DFT results

RPBE//rev-vdW-DF2 predicts that the reaction Rh(MeCp)(chd)* → Rh(chd)* + (MeCp)* on Rh(111) precovered with 5.7 NH per nm² (1.57 nm² cell, chd: 1,3-cyclohexadiene) (remark: the barrier may be far too high, as the path may not begin at the reactant's lowest pose; DFT didn't follow the whole path) has an energy of the transition state relative to the gas-phase reactant of 2.83 eV. optB88-vdW//rev-vdW-DF2 predicts that SiH4(ads) → SiH3(ads) + H(ads) on Ir(211) at a F precoverage of 14.6 nm⁻² (simulation cell of 1.09 nm² in the surface plane) (remark: the same calculation in rev-vdW-DF2 missed its lab check on clean surfaces' barriers; the layer has a lower arrangement that the search missed; counts from the reactant's rearranged layer; the top may be too high, as its layer is in a higher form than the reactant's; the barrier may be too low, as DFT didn't follow the whole path; any barrier to entering the layer is left out) has an energy of the transition state relative to the gas-phase reactant of 0.15 eV. r²SCAN+rVV10//rev-vdW-DF2 predicts that the reaction Ru(EtCp)(dmpd)* → Ru(EtCp)* + dmpd* on Ru(10-15) precovered with 5.9 O per nm² (1.69 nm² cell, dmpd: 2,4-dimethylpentadienyl) (remark: the same calculation in rev-vdW-DF2 missed its lab check on clean surfaces' barriers; the barrier may be far too high, as the path may not begin at the reactant's lowest pose; the layer rearranges into a higher form than its reference, and a lower one may exist; the search may have missed a lower arrangement of the layer) has an energy of the transition state relative to the gas-phase reactant of -2.59 eV. RPBE//rev-vdW-DF2 predicts that the dissociation of adsorbed (CH3)2NNH2 to adsorbed N(CH3)2 and NH2 on the Mo(110) surface with CH2CHCH2 preadsorbed at a coverage of 2.7 nm⁻² (simulation cell of 1.12 nm² in the surface plane) (remark: the layer rearranges into a higher form than its reference, and a lower one may exist; any barrier to entering the layer is left out) has an energy of the transition state relative to the gas-phase reactant of 0.68 eV.